WC gives trigonal Hf2Ti2P (space group P-3m1) (remark: doubtful: the average over energy may be far from the value at the Fermi level itself, and can even change the other way) a density of states within about 0.2 eV of the Fermi level of 1.072 states/eV per atom. rSCAN predicts that trigonal GaBNSb (space group P3m1) ((0001)-plane biaxial strain: +1.2%) has a density of states within about 0.2 eV of the Fermi level of 0.117 states/eV per atom. HISS predicts that FrPdO2 (space group Cmcm) has a density of states within about 0.2 eV of the Fermi level of 0.467 states/eV per atom. DFT-PBEsol predicts that In3P2As (space group P-3m1) (+1% uniaxial strain along [0001]) has a density of states within about 0.2 eV of the Fermi level of 0.474 states/eV per atom, a Drude plasma energy (mean over directions) of 6.202 eV, a Drude plasma energy (in the basal plane) of 6.231 eV, a Drude plasma energy (along c) of 6.143 eV, a resistivity times mean free path, ρλ (mean over directions) of 10.87 10⁻¹⁶ Ω m² and a resistivity times mean free path, ρλ (in the basal plane) of 10.95 10⁻¹⁶ Ω m². MVS gives orthorhombic chromium tetraboride (space group Immm) (+1.6% axial strain in the [100] direction) a density of states within about 0.2 eV of the Fermi level of 0.122 states/eV per atom. MS-B86bl gives orthorhombic Mg4YSc3Ir2 (space group Amm2) ((010)-plane biaxial strain: -0.75%) (remark: doubtful) a density of states within about 0.2 eV of the Fermi level of 0.567 states/eV per atom. DFT-HSE06 gives orthorhombic Sn2GePb5 (space group Cmm2) a density of states within about 0.2 eV of the Fermi level of 0.162 states/eV per atom. DFT-r2SCAN predicts that monoclinic Cu2CdPbSTe3 (space group Cm) has a density of states within about 0.2 eV of the Fermi level of 0.227 states/eV per atom. DFT-HSE06 predicts that TaNb3AsP3 (space group Pmm2) has a density of states within about 0.2 eV of the Fermi level of 0.080 states/eV per atom. r2SCAN+rVV10 gives cubic MnNi3S4 (space group P-43m) a density of states within about 0.2 eV of the Fermi level of 0.534 states/eV per atom. DFT-PBEsol gives tetragonal LaRuCuB2 (space group I-4m2) a density of states within about 0.2 eV of the Fermi level of 0.476 states/eV per atom, a shear modulus (Hill average) of 76.06 GPa, a Young's modulus (Hill average) of 191.6 GPa, an elastic constant C11 of 255.1 GPa, an elastic constant C12 of 112.7 GPa and an elastic constant C13 of 84.33 GPa. DFT-PBEsol predicts that rhombohedral Ag5Sn (space group R32) ((10-10)-plane biaxial strain: +2.4%) has a density of states within about 0.2 eV of the Fermi level of 0.257 states/eV per atom, an energy relative to the unstrained cell of 8.720 meV/atom and a mean in-plane stress, positive in tension of 3.322 GPa. PBEsol+SOC predicts that tetragonal NiAu (space group P4/nmm) has a density of states within about 0.2 eV of the Fermi level of 1.078 states/eV per atom, a largest spin moment on one atom of 0.483 μB and a largest orbital moment on one atom, in size of 0.050 μB. DFT-PBEsol gives orthorhombic Au2Si (space group Cmcm) a density of states within about 0.2 eV of the Fermi level of 0.237 states/eV per atom and an energy relative to the Fm-3m structure of 49.65 meV/atom. r2SCAN+SOC gives cubic Ni4MnGe3 (space group Im-3m) (remark: not the ground state) a density of states within about 0.2 eV of the Fermi level of 0.399 states/eV per atom, a largest spin moment on one atom of 3.851 μB and a largest orbital moment on one atom, in size of 0.010 μB. PBEsol+SOC gives hexagonal Ru2Ir (space group P-6m2) a density of states within about 0.2 eV of the Fermi level of 0.828 states/eV per atom.